Computed values

CrO2Pd (C2/m, No. 12), -3% uniaxial strain along [010] by PET-OMat-S (machine-learned potential) (remark: doubtful: it relaxed to a cell whose proportions differ from the given one's by over 8%) -> energy relative to the unstrained cell 6.564 meV/atom, uniaxial stress, positive in tension -6.029 GPa